DFT results

Ni/Cu(110) (single adatom) by r2SCAN+rVV10 => distance to the closest Cu atom at the energetically most favorable site 2.31 Å, adatom height at the lowest-energy site, relative to the outermost atom of the clean surface 1.07 Å, Bader partial charge at the energetically preferred site 0.00 e, size of the adatom's Hirshfeld spin moment at its lowest-energy binding site 0.90 μB